DFT results

non-crystalline In–Ga–Zn oxide with [In]:[Ga]:[Zn] = 1:3:6, Zn atom (with a share of the trapped electrons; neighbours O at 2.00, 2.07 and 2.21 Å; nearest metal Zn at 2.58 Å; 1.59 Å from the defect) at an O vacancy (charge 0; the missing O was bonded to 1 Ga and 3 Zn; nearest metals Zn at 1.4 Å, Zn at 1.6 Å, Zn at 2.0 Å, Ga at 2.5 Å and Zn at 2.9 Å)
functional: LAK on r²SCAN geometries
remark: such values missed their lab check; a learned potential made the glass
⁶⁷Zn quadrupolar coupling constant C_Q: 22.1 MHz
EFG tensor asymmetry: 0.48

beta-trisilicon tetranitride, vacancy–carbon defect pair (V(N)–C(N)), charge +1, spin 1/2, on the N site with 3 Si at a mean 1.74 Å and the N site with 3 Si at a mean 1.74 Å, about C1 symmetry, nucleus: Si with 4 N at 1.72 to 1.75 Å, 4.47 Å from the atom with the most spin
functional: HSE06 hybrid DFT
remark: this charge is never the stable one
N↑ − N↓ in the atom's Voronoi cell: 0.003 electrons
s contribution to the site's PAW-sphere spin magnetisation: 0.001 electrons
PAW-sphere p spin population of the atom: 0.002 electrons

InGaZnO4 quenched into the amorphous state at 3 K ps⁻¹, O atom (bonded to 2 In and 1 Ga; 3.75 Å from the defect) at an O vacancy holding two H (charge +2; as one H on metal and a hydroxyl; the missing O was bonded to 2 In, 1 Ga and 1 Zn; nearest metals Ga at 1.9 Å, Zn at 2.1 Å, In at 2.3 Å, In at 2.5 Å and Zn at 3.3 Å)
functional: r2SCAN meta-GGA
remark: not checked against measurements; a learned potential made the glass; without the cell's charged background, about 0.2 eV higher per unit of positive charge; with the core hole its sign may differ
initial-state oxygen 1s core-electron binding energy minus its mean value in the film without defects: 0.12 eV
initial-state chemical shift of the O 1s XPS binding energy from the same atom's defect-free value: -0.08 eV

non-crystalline In–Ga–Zn oxide with [In]:[Ga]:[Zn] = 3:2:1, 12 O atoms (those within 4 Å of the defect) at interstitial H (charge -1; as H on metal; nearest metals In at 1.7 Å, Zn at 2.8 Å, In at 3.1 Å, Ga at 3.2 Å and Ga at 3.2 Å)
functional: r2SCAN meta-GGA
remark: not checked against measurements; a learned potential made the glass; usually not the lowest form at this charge; without the cell's charged background, about 0.2 eV higher per unit of positive charge
site-averaged initial-state O 1s CLBE shift relative to the same sites without the defect: -0.19 eV

isolated Y⁰–Nb⁰ atom pair, lowest electronic state found, positive if the Nb end is positive
functional: scalar-relativistic r²SCAN
permanent dipole moment (PDM) at R = 0.3 Å: -0.94 D
permanent dipole moment (PDM) at R = 0.4 Å: 1.66 D
permanent dipole moment (PDM) at R = 0.45 Å: -0.43 D
permanent dipole moment (PDM) at R = 0.5 Å: -0.45 D
permanent dipole moment (PDM) at R = 0.6 Å: -0.44 D
permanent dipole moment (PDM) at R = 0.7 Å: -0.56 D

N vacancy in a TiN(001)–a-SiO2–TiN(001) sandwich containing 1.7 surplus O atoms per nm², in the electrode's outer plane at interface 1, at a site bonded to 5 Ti, 8.6×10¹³ per cm²
functional: DFT (PBEsol)
remark: one site in one model; not checked against measurements
E_f at the electrode's EF (N2 molecule reference): 2.71 eV

a-SiO2 (4.1 OH/nm²), band of the symmetric Si-Cl stretch of Cl bonded to Si (mixed with the skeletal bend at Si bonded to C, two Cl and O; one mode per cell) at the reacting site after the step O-H* + Si(nPr)Cl3 → O-Si(nPr)Cl2* + HCl, 1.5 nm² cell
functional: r²SCAN+rVV10
remark: such values missed their lab check in r2SCAN+rVV10; one small patch, and a learned potential made the glass; the product may have lower forms; less sure, as it couples to atoms that were held
harm. freq.: 504 cm^-1
ν̃_harm with H replaced by ²H: 484 cm^-1

alpha-aluminium oxide (space group R-3c), interstitial ruthenium (Ru(i)), net spin 0 μB at charge +2 and 1 μB at charge +1
functional: HISS
remark: such values missed their lab check
vertical optical emission energy, conduction band to defect, charge +2 before capture: 1.53 eV
vertical optical transition energy for electron ionization at q = +1: 5.18 eV
classical (Franck-Condon) emission energy for radiative hole capture at charge +1: 4.27 eV
E_opt (vertical), hole photoionization to the valence band from charge +2: 7.91 eV

reaction Ti(N(CH3)2)Cl2* → TiCl2* + N(CH3)2* on Si-terminated C54-TiSi2(111)
functional: harmonic transition-state theory on RPBE//rev-vdW-DF2
decadic logarithm of the forward rate coefficient in s⁻¹ at 200 °C: 7.5
decadic logarithm of the forward rate coefficient in s⁻¹ at 300 °C: 8.4
decadic logarithm of the forward rate coefficient in s⁻¹ at 400 °C: 9.0
log10 kb (s⁻¹ per site, unit coverages) at 300 °C: 10.7

non-crystalline In–Ga–Zn oxide with [In]:[Ga]:[Zn] = 2:1:2, Ga atom (bonded to 4 O; to 5 O without the defect; 3.35 Å from the defect) at an O vacancy holding one H (charge -1; as H on metal; the missing O was bonded to 1 In, 1 Ga and 2 Zn; nearest metals Ga at 1.5 Å, In at 1.9 Å, Zn at 2.2 Å, In at 3.0 Å and In at 3.6 Å)
functional: HSE06 on r²SCAN geometries
remark: such values missed their lab check; a learned potential made the glass; metals trap two of the electrons, and in HSE06 such forms are almost never as stable as charge +1
⁷¹Ga quadrupole coupling constant (C_Q): -21.1 MHz

gas-phase dissociative electron attachment e⁻ + MgCl(NMe2) → MgCl + NMe2⁻
functional: PBE0-D3(BJ)//ωB97X-D3(BJ)
remark: not checked against measurements
thermochemical threshold Eth(0 K): 2.22 eV

gaseous MoCl3Br⁺, doublet, cation of: bromotrichloromolybdenum
functional: ωB97X-D3(BJ)
zero-point energy EZP: 0.144 eV
max. harmonic vib. freq.: 526 cm^-1

gaseous HfF4(PH3), name: tetrafluoro(phosphine)hafnium
functional: r²SCAN-D4//ωB97X-D3(BJ)
remark: not checked against measurements
ionisation energy (vertical): 11.17 eV
adiabatic ionization potential (cation consists of loosely bound fragments): 9.62 eV
EA (adiabatic): 0.40 eV
vertical photodetachment energy of the anion: 1.48 eV

zinc-blende ZnS(110), with one H2S for each top Zn, a third of them split into SH and H, Cl atom (in ClMoO2; bonded to Mo) of the adsorbed product of the step S-H* + MoO2Cl2 → S-MoO2Cl* + HCl, coverage 0.82 per nm²
functional: PBEsol ΔSCF on r²SCAN+rVV10 geometries
remark: not checked against measurements; the surface is metastable, as it has a lower form; the product may have lower forms
Cl 2p3/2 core-electron binding energy shift (ΔCEBE) relative to Cl bound to Mo in an isolated MoO2Cl2 molecule: -2.42 eV

H-terminated Si(001)-(2×1) with a subsurface C neighbour (one atom, just below the reaction site), reaction H* + H* → H2(g) (recombinative desorption) at neighbouring atoms of two dimers in one row (Si-H and Si-H), 2.36 nm² cell
functional: HSE06-D3(BJ)//r²SCAN+rVV10
remark: r2SCAN+rVV10 missed its lab check on barriers
forward reaction barrier, Ea,fwd: 2.73 eV
barrier for the back reaction of the adsorbed products: 0.40 eV

2H-molybdenum(IV) sulfide, sulfur-site oxygen (O(S))
functional: DD-RSH-CAM
shortest O–Mo bond length, q = 0: 2.05 angstrom
O off-site displacement, q = 0: 0.48 angstrom

amorphous In-Ga-Zn oxide (In:Ga:Zn = 1:3:2), Zn atom (with a share of the trapped electrons; neighbours O at 1.98, 2.02 and 2.10 Å; nearest metal Ga at 2.47 Å; 1.61 Å from the defect) at an O vacancy holding one H (charge -1; as H on metal; the missing O was bonded to 1 Ga and 3 Zn; nearest metals Ga at 1.6 Å, Zn at 1.6 Å, Ga at 2.0 Å, Ga at 3.2 Å and Ga at 3.3 Å)
functional: r2SCAN meta-GGA
remark: not checked against measurements; a learned potential made the glass; it may ionize in a larger cell; metals trap two of the electrons, and in HSE06 such forms are almost never as stable as charge +1; without the cell's charged background, about 0.2 eV higher per unit of positive charge; with the core hole its sign may differ
initial-state zinc 1s core-electron binding energy minus its mean value in the film without defects: 0.20 eV
initial-state chemical shift of the Zn 1s XPS binding energy from the same atom's defect-free value: 0.72 eV

OH-covered wurtzite CoO(0001) (5.7 bridging OH/nm²) as a model for the native oxide on Co, reaction Ru(tmm)(CO)3 → C7H5O3Ru* + H* (by C-H scission, and then H2O leaves to the gas; Ru(tmm)(CO)3 = tricarbonyl(trimethylenemethane)ruthenium) at a full inhibitor layer of acetylacetone (enol) (bound by Hacac + OH* → C5H7O2* + H2O; 2.8 per nm²), less one molecule per cell,, 1.40 nm² cell
functional: rev-vdW-DF2//r²SCAN+rVV10
remark: not checked against measurements; other bonds change too; this method nearly closes the oxide's gap
reaction energy from the separated reactants to the adsorbed products: 0.03 eV
reaction energy from the separated reactants to the separated products: 0.75 eV

surface reaction cyclo[C(CHCH)CHCHCHCH](ads) → cyclo[C(CHCH)CCHCHCH](ads) + H(ads) on Ir(211)
functional: RPBE//rev-vdW-DF2
energy barrier for the surface reaction from the adsorbed initial state: 1.20 eV

gas-phase dissociative ionization e⁻ + BMe(OtBu) → B(OtBu) + CH3⁺ + 2 e⁻
functional: PBE0-D3(BJ)//ωB97X-D3(BJ)
remark: not checked against measurements
thermochemical threshold Eth(0 K): 12.55 eV

clean W(110) surface, (cyclopentadienyl)trimethoxohafnium adsorbed, 1.13 nm² cell
functional: RPBE//r²SCAN+rVV10
remark: not checked against measurements
molecular ΔE_ads (negative for binding): -0.79 eV

gaseous Rh(NH3), name: amminerhodium
functional: ωB97M-V//ωB97X-D3(BJ)
spin multiplicity of the ground state: 2

insertion reaction SiH2Cl2 + SiF2 → SiHCl2SiHF2 in the gas phase
functional: ωB97X-D3(BJ)
Hirshfeld charge on the less positive Si at the reaction site in the product: 0.27 e
Hirshfeld charge on the more positive Si at the reaction site in the product: 0.42 e

AlN (amorphous), reaction Al-N + HCl → Al-Cl + H-N of one molecule with one Al-N bond, at one 1.86 Å bond picked for a low transition state and for a low product, with the attacked Al bonded to 4 N, and the leaving N to 4 Al at angles of 86°, 107° and 162° to the bond
functional: r²SCAN+rVV10
remark: this method missed its lab check on reaction energies; a learned potential made the glass; other bonds change too; the search is unsure in glasses with a metal; the molecule falls apart with no barrier; the attacked bond doesn't fully break
ΔG_rxn (25 °C, each gas at 1 bar): -0.14 eV
ΔG_rxn (400 °C, each gas at 1 bar): 0.48 eV
ΔG_rxn (900 °C, each gas at 1 bar): 1.28 eV